When a substrate-free HfO₂ film 2 cation layers thick, cut parallel to the (100) plane of the monoclinic P21/c crystal (no adsorbates) is calculated with one-shot HSE06 on r2SCAN+rVV10 orbitals and geometries (remark: not checked against measurements), the surface formation energy (mean of both faces) is 1.68 J m-2 and the total energy relative to the bulk m-phase (P21/c) is 1429.7 meV per cation.
We ran LDA on r2SCAN+rVV10 geometries on a substrate-free Hf₀.₅Zr₀.₅O₂ film 6 cation layers thick, cut parallel to the (111) plane of the monoclinic P21/c crystal (alternating Hf and Zr planes, bare surfaces) (remark: not checked against measurements) and found that its surface formation energy (mean of both faces) is 1.58 J m-2, its total energy relative to the bulk m-phase (P21/c) is 403.0 meV per cation and its absolute electrostatic potential energy difference between the vacuum regions on either side of the slab is 0.02 eV.
When a freestanding ZrO₂ membrane with (001) faces and 4 cation layers, derived from the polar oIII polymorph (Pca2_1) (polarization along the c axis, (1×2) surface cell, 1 O²⁻ added to the positive side and 1 removed from the negative side per 53 Å²) is calculated with r2SCAN+rVV10 (remark: not checked against measurements; it may have no barrier to the lower form; only metastable), the surface formation energy (mean of both faces) is 2.10 J m-2, the total energy relative to the bulk m-phase (P21/c) is 910.8 meV per cation, the relative energy (vs. this slab's lowest-energy structure found) is 97 meV per cation and the difference in vacuum energy level, positively poled face minus negatively poled face is -0.87 eV.